Simulation summary

According to r2SCAN meta-GGA, P4̅m2 InAlP<sub>2</sub> with Ge at 6.8×10²⁰ cm⁻³ on 3.12% of P sites (ordered alloy phase, periodic dopants in the neutral charge state, undoped r2SCAN lattice vectors, spin-orbit effects omitted) (remark: not checked against measurements; the valence band edge is ill-defined) has a shift on doping of the lowest level into which the valence band edge splits (minority spin) of -0.237 eV, a spectral weight of the lowest level into which the valence band edge splits (minority spin) of 25 %, a shift on doping of the second-lowest level into which the valence band edge splits (minority spin) of 0.114 eV, a spectral weight of the second-lowest level into which the valence band edge splits (minority spin) of 45 %, a shift on doping of the third-lowest level into which the valence band edge splits (minority spin) of 0.525 eV and a spectral weight of the third-lowest level into which the valence band edge splits (minority spin) of 24 %.
At the r2SCAN meta-GGA level, anatase TiO2 (I41/amd) with Si on 3.12% of the Ti sites (9.1×10²⁰ cm⁻³) (periodic array of neutral dopants, at the undoped r2SCAN lattice, no spin-orbit coupling) (remark: not checked against measurements) shows a shift on doping of the lowest level into which the valence band edge splits of -0.051 eV, a spectral weight of the lowest level into which the valence band edge splits of 45 %, a shift on doping of the second-lowest level into which the valence band edge splits of 0.102 eV and a spectral weight of the second-lowest level into which the valence band edge splits of 50 %.
At the HSE06 on r²SCAN geometries level, 4H-SiC (space group P6₃mc) in which Be replaces 2.78% of the Si atoms (1.3×10²¹ cm⁻³) (periodic supercell, dopant charge state q = 0, h site next to 4 C, undoped r2SCAN cell parameters, site point group 3m, SOC not included) (remark: not checked against measurements; another form is close in energy, and other methods may prefer it; its carriers are neither clearly free nor bound; the valence band edge is ill-defined) shows a shift on doping of the lowest level into which the valence band edge splits (minority spin) of -0.195 eV, a spectral weight of the lowest level into which the valence band edge splits (minority spin) of 53 %, a shift on doping of the second-lowest level into which the valence band edge splits (minority spin) of 0.681 eV and a spectral weight of the second-lowest level into which the valence band edge splits (minority spin) of 45 %.
According to TASK on r²SCAN geometries, MgZnO<sub>2</sub>, Pmc2₁ phase, with 12.5% of Mg replaced by Sb (2.6 × 10^21 cm^-3) (ordered alloy, neutral dopant supercell, cell not relaxed after doping (undoped r2SCAN lattice), m site, no spin-orbit) (remark: not checked against measurements; the host is distorted throughout the cell; another form is close in energy, and other methods may prefer it) has a shift on doping of the lowest level into which the valence band edge splits (minority spin) of -0.231 eV, a spectral weight of the lowest level into which the valence band edge splits (minority spin) of 18 %, a shift on doping of the second-lowest level into which the valence band edge splits (minority spin) of 0.041 eV and a spectral weight of the second-lowest level into which the valence band edge splits (minority spin) of 61 %.
According to TASK on r²SCAN geometries, 3C-SiC:Be (F-43m, [Be] = 1.5×10²¹ cm⁻³, 3.12% of Si sites) (neutral dopants in a periodic supercell, lattice constants fixed at the undoped r2SCAN values, 3m site symmetry, without SOC) (remark: not checked against measurements; another form is close in energy, and other methods may prefer it; its carriers are neither clearly free nor bound; the valence band edge is ill-defined) has a shift on doping of the lowest level into which the valence band edge splits (minority spin) of -0.552 eV, a spectral weight of the lowest level into which the valence band edge splits (minority spin) of 7 %, a shift on doping of the second-lowest level into which the valence band edge splits (minority spin) of -0.222 eV, a spectral weight of the second-lowest level into which the valence band edge splits (minority spin) of 21 %, a shift on doping of the third-lowest level into which the valence band edge splits (minority spin) of 0.193 eV and a spectral weight of the third-lowest level into which the valence band edge splits (minority spin) of 59 %.
According to TASK on r²SCAN geometries, In<sub>2</sub>O<sub>3</sub>:Br (Ia-3, [Br] = 9.5×10²⁰ cm⁻³, 2.08% of O sites) (neutral dopants in a periodic supercell, undoped r2SCAN lattice parameters, without SOC) (remark: not checked against measurements) has a shift on doping of the lowest level into which the valence band edge splits of -0.113 eV, a spectral weight of the lowest level into which the valence band edge splits of 10 %, a shift on doping of the second-lowest level into which the valence band edge splits of -0.020 eV, a spectral weight of the second-lowest level into which the valence band edge splits of 74 %, a shift on doping of the third-lowest level into which the valence band edge splits of 0.087 eV and a spectral weight of the third-lowest level into which the valence band edge splits of 8 %.
At the TASK on r²SCAN geometries level, heavily doped SiGe (F-43m) with 1.56% substitution of Si by Cd ([Cd] = 3.7×10²⁰ cm⁻³) (ordered alloy phase, periodic dopants in the neutral charge state, undoped r2SCAN lattice vectors, spin-orbit effects omitted) (remark: not checked against measurements; its carriers are neither clearly free nor bound; the valence band edge is ill-defined) shows a shift on doping of the lowest level into which the valence band edge splits (minority spin) of -0.293 eV, a spectral weight of the lowest level into which the valence band edge splits (minority spin) of 42 %, a shift on doping of the second-lowest level into which the valence band edge splits (minority spin) of 0.323 eV and a spectral weight of the second-lowest level into which the valence band edge splits (minority spin) of 57 %.
At the TASK on r²SCAN geometries level, 4H-SiC (space group P6₃mc) in which Pb replaces 6.25% of the C atoms (3.0×10²¹ cm⁻³) (periodic supercell, dopant charge state q = 0, h site next to 4 Si, undoped r2SCAN cell parameters, site point group 3m, SOC not included) (remark: not checked against measurements; the structure may be peculiar to so small a cell; another form is close in energy, and other methods may prefer it; the doped cell is a semimetal) shows a shift on doping of the lowest level into which the valence band edge splits of -0.351 eV, a spectral weight of the lowest level into which the valence band edge splits of 70 %, a shift on doping of the second-lowest level into which the valence band edge splits of 3.573 eV and a spectral weight of the second-lowest level into which the valence band edge splits of 7 %.